Compound & Method & Energy relative to the P3121 structure [meV/atom] \\
\hline
fluorite-type silica & rigid-ion Morse (force field) & 1207 \\